Formula, Method, Remark, VBO (hole barrier) [eV]
amorphous MgSrO2 gate dielectric on 4H-SiC, r²SCAN with hybrid band edges, a learned potential made the glass, 2.223